[B3LYP-D4/C-PCM with no outer waters] SbF4(H2O)⁻ (aq), distorted square-based pyramid, 2S+1 = 1: shortest bond length from Sb to F = 1.998 Å, longest bond length from Sb to F = 2.118 Å, bond length from Sb to water = 2.751 Å